Simulation summary

crystal	space group	system	functional	remark	result
3C-SiC	F-43m	La on C's site, charge +3, La relaxed off the site, no free-carrier scattering, 1e20 defects/cm³	r²SCAN + T-matrix and Boltzmann transport	this method missed its lab check on dopants that give free carriers; may not be converged in the phonon mesh	κ_lat at 300 K with the defects modeled as pure mass disorder 184 W/m·K
Mg1 O1	-	Mn on the Mg site, defect charge +2, spin moment 3 μ_B, concentration 1·10²⁰ cm⁻³, neglecting scattering by free electrons and holes	r²SCAN + T-matrix and Boltzmann transport	this method missed its lab check on dopants that give free carriers; the defect's scattering is probably a little low; leaves out scattering by the defect's spin or reorientation	phonon thermal conductivity at 300 K with defect-induced force-constant changes but no mass difference 46.0 W/m·K
zinc-blende Ge0.5Si0.5	-	Pb on the Si site, ordered approximant, zero net defect charge	HSE06 (partly with r²SCAN force constants) + T-matrix and Boltzmann transport	the same calculation in r2SCAN missed its lab check; the real, disordered material conducts heat much less well	k_L (300 K, defect conc. 1e17 cm⁻³) 130 W/m·K; lattice thermal conductivity at 300 K for a defect concentration of 1 × 10¹⁸ cm⁻³ 116 W/m·K; 300 K lattice thermal conductivity at a defect density of 1E19 cm-3 86.2 W/m·K; k_ph (300 K, defect conc. 1e20 cm⁻³) 41.4 W/m·K; phononic thermal conductivity at 300 K with 1 × 10²¹ defects per cubic centimetre 13.3 W/m·K
wurtzite BeO	-	H on the O site, q = -1, H relaxed into a vacancy–H_i-like complex, phonon–electron scattering omitted, n_def = 1 × 10^20 cm^-3, directional avg.	HSE06 (partly with r²SCAN force constants) + T-matrix and Boltzmann transport	the same calculation in r2SCAN missed its lab check on dopants that give free carriers; the defect's scattering is probably a little low	phonon thermal conductivity at 300 K with defect-induced force-constant changes but no mass difference 162 W/m·K
monoclinic Ga2O3	-	Mg on the Ga site, 1×10²⁰ cm⁻³ defects of charge -1 on octahedral gallium sites, free-carrier scattering omitted, a axis longest and b shortest	PBEsol (partly with r²SCAN force constants) + T-matrix and Boltzmann transport	the same calculation in r2SCAN missed its lab check on dopants that give free carriers; the defect's scattering is probably a little low	κ_ph (∥ a, 300 K) 12.3 W/m·K; lattice thermal conductivity along the b axis at 300 K 20.3 W/m·K; phonon thermal conductivity normal to the (001) plane at 300 K 16.1 W/m·K
cubic BAs	F-43m	C on B's site, charge +1, no free-carrier scattering	HSE06 (partly with r²SCAN force constants) + T-matrix and Boltzmann transport	the same calculation in r2SCAN missed its lab check on dopants that give free carriers	k_L (300 K, defect conc. 1e17 cm⁻³) 1620 W/m·K; lattice thermal conductivity at 300 K for a defect concentration of 1 × 10¹⁸ cm⁻³ 1600 W/m·K; 300 K lattice thermal conductivity at a defect density of 1E19 cm-3 1430 W/m·K; k_ph (300 K, defect conc. 1e20 cm⁻³) 760 W/m·K; phononic thermal conductivity at 300 K with 1 × 10²¹ defects per cubic centimetre 239 W/m·K
zinc-blende AlP	F-43m	Sn on the P site, charge state -1, free-carrier scattering neglected, defect concentration 1 × 10²⁰ cm⁻³	r²SCAN + T-matrix and Boltzmann transport	this method missed its lab check on dopants that give free carriers; the defect's scattering is probably a little low	phonon thermal conductivity at 300 K with mean free paths limited to 20 nm by boundary scattering 10.5 W/m·K; phonon thermal conductivity at 300 K with mean free paths limited to 100 nm by boundary scattering 19.8 W/m·K; phonon thermal conductivity at 300 K with mean free paths limited to 1000 nm by boundary scattering 30.2 W/m·K
beta-Si3N4	P63/m	Ta on the Si site, charge state +1, free-carrier scattering neglected, defect concentration 1 × 10²⁰ cm⁻³, directionally averaged	HSE06 (partly with r²SCAN force constants) + T-matrix and Boltzmann transport	the same calculation in r2SCAN missed its lab check on dopants that give free carriers; this method makes the pure crystal's conductivity far too high	κ_lat at 300 K with the defects modeled as pure mass disorder 68.7 W/m·K